Simulation summary

zinc blende GaAs, defect pair of H in an interstitial position and B at the Ga position, charge 0, spin 1/2, about C3v symmetry, nucleus: As with 1 H at 2.02 Å and 3 Ga at 2.42 to 2.43 Å, with the most spin by r2SCAN on HSE06 geometries (remark: the isotropic part lacks core polarization; in a test radical the isotropic part was over 25% off the all-electron value) -> isotropic part of the ⁷⁵As hyperfine interaction 239 MHz, axial hyperfine interaction parameter b for ⁷⁵As (where A∥ = a + 2b) 202 MHz